Calculated properties

| Formula | Space group | System | Functional | Remark | Result |
|---|---|---|---|---|---|
| zinc-blende GaP | F-43m | vanadium incorporated on the Ga sublattice | HSE06 | this method missed its lab check on levels | zero phonon line (hole capture at charge -1) 1.61 eV; relaxation energy (hole capture at charge -1) 0.21 eV; mean phonon energy (hole capture at charge -1) 29 meV; lower bound on the Huang Rhys factor (hole capture at charge -1) 7.1; classical barrier to nonradiative capture (hole capture at charge -1) 2.36 eV; emission peak if radiative (hole capture at charge -1) 1.40 eV |
| gas-phase reaction MoCp2H2 + NH3 → MoCp2H(NH2) + H2 | - | - | ωB97M-V//PBE0-D3(BJ) | not checked against measurements; the barrier from the reactants' complex may be much higher | activation enthalpy at 298 K (one step, from separated reactants) 278.9 kJ/mol; Gibbs energy of activation at 298 K and 1 bar (one step, from separated reactants) 318 kJ/mol; Gibbs energy of activation at 500 K and 1 bar (one step, from separated reactants) 346 kJ/mol; Gibbs energy of activation at 700 K and 1 bar (one step, from separated reactants) 373 kJ/mol |
| reduced-density amorphous InGaZnO4 (ρ = 5.24 g cm⁻³) | - | In atom (bonded to 5 O at 2.06 to 2.15 Å), pristine structure from quench run 1 | HSE06 on r²SCAN geometries | such values missed their lab check, which had only other elements; a learned potential made the glass | quadrupole coupling C_Q of ¹¹⁵In 233 MHz |
| F⁻-mediated splitting of Ge(SiH3)(OH)2-SiH3 (SiGe model cluster) at its Ge–Si bond under aqueous conditions | - | 1 further explicit water, etchant at 1 mol/L, associative path | DLPNO-CCSD(T)/CBS//B3LYP-D4 plus ωB97M-V/SMD solvation | this method missed its lab check; with so few waters the separated reactants lie too high, so the etchant seems too reactive | Gibbs energy of the reactant complex relative to the separated reactants (25 °C) -2.8 kJ/mol; Gibbs energy of the first transition state relative to the separated reactants (Ge-F forms, 25 °C) 11.9 kJ/mol; Gibbs energy of the first intermediate relative to the separated reactants (adduct, 25 °C) 2.6 kJ/mol; Gibbs energy of the second transition state relative to the separated reactants (Ge-Si breaks, 25 °C) 91.5 kJ/mol; Gibbs energy of the second intermediate relative to the separated reactants (with the bond broken and a new group on the center, 25 °C) 85.4 kJ/mol; Gibbs energy of the third transition state relative to the separated reactants (H transfer, 25 °C) 91.8 kJ/mol |